| crystal | space group | case | functional | remark | electron affinity (EA) [eV] |
|---|---|---|---|---|---|
| As1 B4 N1 P2 (010) | Cm, no. 8 | 6.1 Å thick film | HSE06 hybrid DFT | - | 4.19 |
| S1 Sc1 Se1 (100) | P-1, no. 2 | 14.9 Å thick film | HSE06 hybrid DFT | - | 3.47 |
| silicon carbide | - | P_{Si} in a sheet, 4.17% P substitution | WC | - | 2.85 |
| alpha-cristobalite germanium oxide (100) | P41212, no. 92 | 10.0 Å thick film | r2SCAN+rVV10 | - | 4.65 |
| Li1 Na1 Te1 (100) | Pnma, no. 62 | 11.4 Å thick film | TASK | - | 1.90 |
| RbNaS | P4/nmm | (100) surface, 4.7 Å film | HSE06 hybrid DFT | - | 0.92 |
| Hg1 Pb2 S3 (100) | C2/m, no. 12 | 18.0 Å thick film | r2SCAN+SOC | - | 3.98 |
| Ag2 Ge1 In2 O6 (110) | C2/m, no. 12 | 9.4 Å thick film | DFT-LDA | - | 4.64 |
| Hf2 S4 Se2 Zr1 | - | V_{Zr}× in a sheet, supercell of 36 atoms | HSE06 hybrid DFT | doubtful | 6.66 |
| AgPbSeF | P4/nmm | (100) surface, 6.1 Å film | DFT (PBEsol) | - | 3.93 |
| Cr2 O6 Re1 (101) | P42/mnm, no. 136 | 8.0 Å thick film | HISS | - | 3.64 |
| ordered Ge0.2Si0.8 (001) | I41/amd, no. 141 | d_slab = 13.7 Å, hydrogen termination | LAK | - | 3.64 |
| Ba2Nb2O7 | C2/m | (110) surface, 6.2 Å film | HSE06 hybrid DFT | - | 1.68 |
| ordered Mg0.4Zn0.6Se (100) | I-4m2, no. 119 | 6.1 Å thick film | WC | - | 3.47 |
| Pt1 S6 Sn2 | C2/m, no. 12 | 2D form, 1-layer | optB86b-vdW | - | 4.98 |
| Cs2 Se4 Sn2 Sr1 (010) | C2/m, no. 12 | 8.5 Å thick film | SG4 | doubtful: the cells may differ in a second way, such as a distortion that only some of them made, so their differences needn't come from the stated change | 2.78 |